r2SCAN+rVV10 shifted to the HSE06 gap run on MgGa2Te2Se2 (P1, triclinic) finished: real part of the refractive index at 589 nm with the electric field 12° off the a axis = 2.87, index of refraction at 589 nm for light polarized almost perpendicular to the ac-plane = 2.89, refractive index n for 589 nm light polarised at 33° to the c axis = 3.00
r2SCAN+U+rVV10 shifted to the HSE06 gap run on PbInTiI6 (P1) finished: real part of the refractive index at 589 nm with the electric field 30° off the a axis = 2.65, index of refraction at 36° to the b-axis for a wavelength of 589 nm = 2.82, refractive index n for 589 nm light polarised at 23° to the c axis = 3.08
r2SCAN shifted to the HSE06 gap run on BaNb2Xe5F22 (Fmmm, orthorhombic) finished: index of refraction for a-polarized light (589 nm) = 1.52, refractive index for 589 nm light polarised parallel to the b-axis = 1.73, refractive index nc at 589 nm = 1.61
r2SCAN+rVV10 shifted to the HSE06 gap run on TlHgBrF2 (P21/m, monoclinic) finished: refractive index for 589 nm light polarised parallel to the b-axis = 2.10, real part of the refractive index at 589 nm with the electric field 40° off the a axis = 2.15, refractive index n for 589 nm light polarised at 25° to the c axis = 2.27